At the DFT-r2SCAN level, Sc₆ZrTiO₂ (Cm) shows an average distance from the Ti site to its 12 nearest neighbors of 3.220 Å.
At the DFT-PBEsol level, Pt₂NiAgTi₈ (P2/m) shows an average distance from the Ti site to its 12 nearest neighbors of 2.794 Å.